First-principles data

Calculations on monoclinic (P21/c) HfO2 with Sc on 6.25% of the cation sites and P on 6.25% of the cation sites (stress-free, one quasi-random Hf28Sc2P2O64 cell) with r²SCAN+rVV10 yield an average effective coordination number of Sc of 5.6, a mean bond distance of Sc to its bonded neighbours of 2.098 Å, an average effective coordination number of Hf of 6.5, a mean bond distance of Hf to its bonded neighbours of 2.116 Å, an average effective coordination number of P of 4.0 and a mean bond distance of P to its bonded neighbours of 1.555 Å.